the interface of InAs with In₀.₅Al₀.₅As₀.₈₇₅Sb₀.₁₂₅ (substrate: InAs₀.₅P₀.₅(001)) was studied in HSE06 with spin–orbit coupling, where its electron barrier from the first layer into the second equals 0.626 eV, its hole barrier from the first layer into the second equals 0.145 eV, its computed first layer's gap equals 0.315 eV and its computed second layer's gap equals 1.09 eV.
the interface of In₀.₅Al₀.₃₇₅Ga₀.₁₂₅As with In₀.₂₅Ga₀.₇₅As₀.₂₅Sb₀.₇₅ (substrate: InP(001)) was studied in HSE06 with spin–orbit coupling, where its electron barrier from the first layer into the second equals 0.135 eV, its hole barrier from the first layer into the second equals -0.926 eV, its computed first layer's gap equals 1.19 eV and its computed second layer's gap equals 0.403 eV.
the interface of InₓGa₁₋ₓSb (x = 0.625) with InₓAl₁₋ₓAs (x = 0.75) (substrate: AlSb(001)) was studied in HSE06 with spin–orbit coupling, where its electron barrier from the first layer into the second equals -0.416 eV, its hole barrier from the first layer into the second equals 0.730 eV, its computed first layer's gap equals 0.210 eV and its computed second layer's gap equals 0.524 eV.
Within HSE06 with spin–orbit coupling, Si0.6875Ge0.3125/Si0.71875Ge0.28125 on Si(001) is found to have an electron barrier from the first layer into the second of -0.0127 eV, a hole barrier from the first layer into the second of 0.0318 eV, a computed first layer's gap of 0.896 eV and a computed second layer's gap of 0.915 eV.
the interface of ZnₓCd₁₋ₓSe (x = 0.3125) with Cd₀.₆₈₇₅Mg₀.₃₁₂₅S₀.₈₇₅Se₀.₁₂₅ (substrate: InP(001)) was studied in HSE06 with spin–orbit coupling, where its electron barrier from the first layer into the second equals 0.269 eV, its hole barrier from the first layer into the second equals 0.690 eV, its computed first layer's gap equals 1.56 eV and its computed second layer's gap equals 2.52 eV.
Within HSE06 with spin–orbit coupling, the interface of InₓAl₁₋ₓAs (x = 0.5) with InₓGa₁₋ₓSb (x = 0.4375) (substrate: InAs(001)) is found to have an electron barrier from the first layer into the second of 0.191 eV, a hole barrier from the first layer into the second of -0.885 eV, a computed first layer's gap of 1.03 eV and a computed second layer's gap of 0.333 eV.
the interface of InₓGa₁₋ₓAs (x = 0.8125) with AlAs₁₋ₓSbₓ (x = 0.5625) (substrate: In₀.₇₅Al₀.₂₅As(001)) was studied in HSE06 with spin–orbit coupling, where its electron barrier from the first layer into the second equals 1.04 eV, its hole barrier from the first layer into the second equals 0.0242 eV, its computed first layer's gap equals 0.406 eV and its computed second layer's gap equals 1.47 eV.
Within a dielectric-dependent hybrid with spin–orbit coupling, the interface of β-Ga₂O₃ with β-AlₓIn₁₋ₓGaO₃ (x = 0.75) (substrate: β-Al₀.₇₅In₀.₂₅GaO₃(−201)) is found to have an electron barrier from the first layer into the second of 0.546 eV, a computed first layer's gap of 5.04 eV and a computed second layer's gap of 5.52 eV.
AlAs0.375Sb0.625/Si0.125Ge0.75Sn0.125 on In0.42Ga0.58As(110) was studied in HSE06 with spin–orbit coupling (remark: this method failed a lab check: barrier for electrons), where its electron barrier from the first layer into the second equals -0.265 eV.
Within HSE06 with spin–orbit coupling, In0.9375Ga0.0625As/In0.25Al0.75As0.25Sb0.75 on In0.875Al0.125As(001) is found to have an electron barrier from the first layer into the second of 1.34 eV, a hole barrier from the first layer into the second of -0.266 eV, a computed first layer's gap of 0.322 eV and a computed second layer's gap of 1.40 eV.
Within HSE06 with spin–orbit coupling, In0.4375Ga0.5625As/In0.5Al0.5P on In0.375Ga0.625As(001) is found to have an electron barrier from the first layer into the second of 0.560 eV, a hole barrier from the first layer into the second of 0.644 eV, a computed first layer's gap of 0.723 eV and a computed second layer's gap of 1.93 eV.
In0.125Ga0.875As/Al0.5Ga0.5As0.75Sb0.25 on GaAs(001) was studied in HSE06 with spin–orbit coupling, where its electron barrier from the first layer into the second equals 0.449 eV, its hole barrier from the first layer into the second equals -0.0938 eV, its computed first layer's gap equals 1.09 eV and its computed second layer's gap equals 1.44 eV.
Within a dielectric-dependent hybrid with spin–orbit coupling, the interface of SrZrₓTi₁₋ₓO₃ (x = 0.25) with SrGeO₃ (substrate: NdGaO₃(001)) (remark: this method failed a lab check: barrier for electrons) is found to have an electron barrier from the first layer into the second of -1.36 eV.
Within HSE06 with spin–orbit coupling, the interface of GaAs₁₋ₓSbₓ (x = 0.5) with InₓAl₁₋ₓAs (x = 0.1875) (substrate: In₀.₂₅Al₀.₇₅As(001)) is found to have an electron barrier from the first layer into the second of 0.138 eV, a hole barrier from the first layer into the second of 0.976 eV, a computed first layer's gap of 0.817 eV and a computed second layer's gap of 1.93 eV.
Within HSE06 with spin–orbit coupling, In0.3125Ga0.6875As0.6875P0.3125/Al0.4375Ga0.5625As on GaAs(001) is found to have an electron barrier from the first layer into the second of 0.456 eV, a hole barrier from the first layer into the second of 0.215 eV, a computed first layer's gap of 1.24 eV and a computed second layer's gap of 1.92 eV.
Within HSE06 with spin–orbit coupling, In0.125Ga0.875As0.1875Sb0.8125/AlSb on GaSb(001) is found to have an electron barrier from the first layer into the second of 0.733 eV, a hole barrier from the first layer into the second of 0.368 eV, a computed first layer's gap of 0.355 eV and a computed second layer's gap of 1.46 eV.